Calculated properties

Calculations on a Ti₂N/InAlAs₂(001) Schottky contact with r²SCAN yield an interfacial energy of 0.51 J/m^2.
Calculations on NbNi3 on ZnO(000-1) with r²SCAN yield an interfacial energy of 1.62 J/m^2.